Computed values

| Crystal | Space group | Functional | Result |
|---|---|---|---|
| Ta4GeC2P | P-6m2, No. 187 | r2SCAN | resistivity–mean free path product along the worst axis 18.4 ×10⁻¹⁶ Ω m² |
| ZnK3F6 | P21/c, No. 14 | r2SCAN | resistivity–mean free path product along the worst axis 113 ×10⁻¹⁶ Ω m²; degree of spin polarization of the current -100 % |
| SrAg5Al2 | Immm | r2SCAN | resistivity–mean free path product along the worst axis 19.3 ×10⁻¹⁶ Ω m² |
| ordered W0.1Mo0.9 | P4/mmm, No. 123 | r2SCAN | resistivity–mean free path product along the worst axis 7.25 ×10⁻¹⁶ Ω m² |
| Al12CoMn | Amm2, No. 38 | r2SCAN | resistivity–mean free path product along the worst axis 67.2 ×10⁻¹⁶ Ω m² |
| Ni12VSb3 | P4/mmm, No. 123 | r2SCAN | resistivity–mean free path product along the worst axis 20.8 ×10⁻¹⁶ Ω m²; degree of spin polarization of the current 29 % |
| Bi2Pd8S | Immm, No. 71 | r2SCAN | resistivity–mean free path product along the worst axis 34.9 ×10⁻¹⁶ Ω m² |
| AuLaSb | P3m1, No. 156 | r2SCAN+rVV10 | resistivity–mean free path product along the worst axis 23.8 ×10⁻¹⁶ Ω m² |